First-principles data

crystal, symmetry, system, theory, ionization potential [eV]
AgGaSeTe, Cm, "(010) surface, 7.9 Å film", r2SCAN+rVV10, 4.4